DFT results

Crystal  Space group  System  Functional  Result
Hf5Nb3CN7  No. 6  neutral missing Nb atom (site 2 of 3), 32-atom supercell, referenced to the pure elements  r²SCAN  defect formation energy 1.60 eV
Ta-Pt compound Ta5Pt  No. 12  (110)-oriented surface, 9.5 Å slab  r²SCAN  N(E) within ~0.2 eV of EF 0.745 states/eV per atom
cesium potassium sulfide CsKS  No. 129  -  r²SCAN+D3(BJ)  volume per atom 35.1 Å³/atom
Sr-Pd-In-Sn compound Sr2Pd3InSn4  No. 115  neutral Sn interstitial, 30 atoms per supercell  r²SCAN+SOC  N(E) within ~0.4 eV of EF 0.344 states/eV per atom